Computed values

At the rVV10 level, a neutral Te-on-Ge antisite in GeBiSbTe4 in R3m (28-atom cell) shows an average nearest-neighbor outward relaxation at the defect site of 0.334 Å and a largest displacement of a host atom of 0.377 Å.

At the PBE level, a neutral V vacancy (8-fold site) in TaNbV2O10 in Pm (28-atom cell) (remark: doubtful: the result may have an error that comes from the set-up or the analysis) shows an average nearest-neighbor outward relaxation at the defect site of -0.186 Å.

According to PBE, a neutral vacant O site (next to 1 Mg and 3 Zn) in MgZn$_2$O$_3$ in P6$_3$mc, #186 (36-atom supercell) has an average nearest-neighbor outward relaxation at the defect site of -0.121 Å and a largest displacement of a host atom of 0.181 Å.

At the PBEsol level, a neutral Pd-on-Si antisite defect (next to 2 Ni, 1 Pd, 3 Si and 4 Ti) in Ti$_2$PdNiSi$_4$ in Pm, #6 (32-atom supercell) shows an average nearest-neighbor outward relaxation at the defect site of 0.034 Å and a largest displacement of a host atom of 0.160 Å.

At the r2SCAN level, a neutral B vacancy in AlBNSb in P3m1 (36-atom cell) (remark: doubtful: a label or description may not fit the structure that was computed) shows an average nearest-neighbor outward relaxation at the defect site of 0.258 Å.

According to rev-vdW-DF2, a neutral W-on-Sb antisite defect in WZrSb$_2$Cl$_2$ in P$\bar{6}$m2, #187 (24-atom supercell) has an average nearest-neighbor outward relaxation at the defect site of -0.165 Å and a largest displacement of a host atom of 0.169 Å.

At the r2SCAN level, a neutral vacant Mg site in KMgBi in P4/nmm, #129 (24-atom supercell) shows an average nearest-neighbor outward relaxation at the defect site of -0.010 Å and a largest displacement of a host atom of 0.119 Å.

At the PBEsol level, a neutral Pt-on-Nb antisite defect in A15 Nb$_3$Pt (32-atom supercell) shows an average nearest-neighbor outward relaxation at the defect site of -0.005 Å and a largest displacement of a host atom of 0.085 Å.

According to PBE, a neutral O vacancy (site 3 of 3) in KNiP3O9 in R3 (28-atom cell) has an average nearest-neighbor outward relaxation at the defect site of -0.181 Å and a largest displacement of a host atom of 0.188 Å.

According to PBE+D3(BJ), a neutral vacant Se site (3-fold site) in Sb$_2$Se$_2$Te in R3m, #160 (35-atom supercell at +3% (0001) epitaxial strain) has an average nearest-neighbor outward relaxation at the defect site of -0.052 Å and a largest displacement of a host atom of 0.092 Å.

According to PBE, a neutral Mg vacancy (site 2 of 2) in Mg2SnGeO6 in R3 (40-atom cell) has an average nearest-neighbor outward relaxation at the defect site of 0.149 Å and a largest displacement of a host atom of 0.280 Å.

At the LDA level, a neutral Ta-on-Mo antisite defect in TaMoN$_2$ in P$\bar{3}$m1, #164 (36-atom supercell) shows an average nearest-neighbor outward relaxation at the defect site of -0.001 Å and a largest displacement of a host atom of 0.033 Å.

At the PBE level, a neutral vacant H site (site 1 of 2) in CuH$_2$AsO$_4$ in Pna2$_1$, #33 (32-atom supercell) shows an average nearest-neighbor outward relaxation at the defect site of 0.321 Å and a largest displacement of a host atom of 0.356 Å.

At the PBEsol level, a neutral Si vacancy (next to 3 Pd, 2 Pt, 5 Si and 3 Ti) in Ti3Pt2Pd3Si8 in Pm (32-atom cell) shows an average nearest-neighbor outward relaxation at the defect site of -0.049 Å and a largest displacement of a host atom of 0.316 Å.

According to r2SCAN, a neutral In vacancy in In2Ga2P3As in Cmm2 (32-atom cell) has an average nearest-neighbor outward relaxation at the defect site of -0.235 Å and a largest displacement of a host atom of 0.430 Å.

According to r2SCAN, a neutral vacant Re site (site 1 of 2) in ZrRe$_2$ in P6$_3$/mmc, #194 (36-atom supercell) has an average nearest-neighbor outward relaxation at the defect site of -0.054 Å and a largest displacement of a host atom of 0.084 Å.

According to rev-vdW-DF2, a neutral vacant S site (next to 3 Mo) in WMoSSe$_3$ in P3m1, #156 (36-atom supercell) has an average nearest-neighbor outward relaxation at the defect site of 0.025 Å and a largest displacement of a host atom of 0.121 Å.

According to PBE+D3(BJ), a neutral vacant Te site (next to 3 Sb) in BiSb$_3$S$_3$Te$_3$ in Cm, #8 (30-atom supercell) has an average nearest-neighbor outward relaxation at the defect site of -0.247 Å and a largest displacement of a host atom of 0.403 Å.

At the PBEsol level, a neutral vacant Pd site in Fe$_2$PtPd in I4/mmm, #139 (32-atom supercell) shows an average nearest-neighbor outward relaxation at the defect site of -0.041 Å and a largest displacement of a host atom of 0.053 Å.

At the r2SCAN level, a neutral vacant Al site (site 1 of 2) in Al$_3$Sn in I4/mmm, #139 (32-atom supercell) shows an average nearest-neighbor outward relaxation at the defect site of -0.044 Å and a largest displacement of a host atom of 0.334 Å.

According to r2SCAN, a neutral vanadium-on-Nb antisite defect (site 4 of 4) in Ta$_3$Nb$_4$VN$_8$ in Cm, #8 (32-atom supercell) has an average nearest-neighbor outward relaxation at the defect site of -0.032 Å and a largest displacement of a host atom of 0.045 Å.

According to r2SCAN, a neutral vacant Y site in yttrium nitride (YN) in P6$_3$/mmc, #194 (48-atom supercell) has an average nearest-neighbor outward relaxation at the defect site of 0.267 Å and a largest displacement of a host atom of 0.311 Å.

According to LDA, a neutral Bi-on-Pt antisite defect in half-Heusler LuPtBi (24-atom supercell) has an average nearest-neighbor outward relaxation at the defect site of 0.213 Å and a largest displacement of a host atom of 0.247 Å.

According to PBEsol, a neutral P vacancy (site 5 of 8) in In2GaAlP4 in Cm (32-atom cell) has an average nearest-neighbor outward relaxation at the defect site of -0.196 Å and a largest displacement of a host atom of 0.532 Å.

According to PBEsol, a neutral Se vacancy in BiSeCl in Pnma (24-atom cell) has an average nearest-neighbor outward relaxation at the defect site of -0.164 Å and a largest displacement of a host atom of 0.385 Å.

According to PBE, a neutral vacant P site in In$_2$PAs in R3m, #160 (+3% biaxial strain in the (0001) plane (cubic {111}), 28-atom supercell) has an average nearest-neighbor outward relaxation at the defect site of -0.038 Å and a largest displacement of a host atom of 0.702 Å.

At the PBEsol level, a neutral Sn vacancy in Sn3Ge5 in P-43m (32-atom cell) shows an average nearest-neighbor outward relaxation at the defect site of -0.561 Å and a largest displacement of a host atom of 0.582 Å.

According to PBE, a neutral vacant Ge site in FeSi-type RuGe (32-atom supercell) has an average nearest-neighbor outward relaxation at the defect site of -0.054 Å and a largest displacement of a host atom of 0.138 Å.

According to r2SCAN, a neutral vacant Lu site in fluorite-type lutetium dihydride (24-atom supercell) has an average nearest-neighbor outward relaxation at the defect site of 0.180 Å and a largest displacement of a host atom of 0.180 Å.

According to LDA, a neutral Cr-on-Au antisite in AuCrO2 in C2/m (32-atom cell) has an average nearest-neighbor outward relaxation at the defect site of -0.093 Å and a largest displacement of a host atom of 0.095 Å.

At the r2SCAN+D3(BJ) level, a neutral Ta-on-Mo antisite (site 1 of 2) in TaWMo2S8 in P3m1 (36-atom cell) shows an average nearest-neighbor outward relaxation at the defect site of 0.028 Å and a largest displacement of a host atom of 0.031 Å.

According to PBEsol, a neutral vacant B site in Cu$_4$BN$_2$Cl in P4/mmm, #123 (32-atom supercell) has an average nearest-neighbor outward relaxation at the defect site of 0.729 Å and a largest displacement of a host atom of 0.729 Å.